Computed values

Calculations on Li<sub>2</sub>RuVO<sub>6</sub> (R3, rhombohedral) with r2SCAN+rVV10 yield a largest atomic magnetic moment of 1.30 μ_B, a magnetisation μ<sub>0M</sub> of 0.00 T and an E(lowest non-FM order) − E(FM) of -52.7 meV per magnetic atom.
Calculations on Ca<sub>2</sub>CrO<sub>3</sub> (Immm, orthorhombic) with HSE06 yield a largest atomic magnetic moment of 2.71 μ_B, a magnetisation μ<sub>0M</sub> of 0.00 T and an E(lowest non-FM order) − E(FM) of -308 meV per magnetic atom.
With r²SCAN, we obtain for Cs<sub>2</sub>AgTcBr<sub>6</sub> (Fm-3m, cubic) a largest atomic magnetic moment of 1.52 μ_B and a magnetisation μ<sub>0M</sub> of 0.07 T.
Calculations on NaMn<sub>2</sub>F<sub>6</sub> (Fdd2, orthorhombic) with r2SCAN+U yield a largest atomic magnetic moment of 4.14 μ_B, a magnetisation μ<sub>0M</sub> of 0.79 T and an E(lowest non-FM order) − E(FM) of 2 meV per magnetic atom.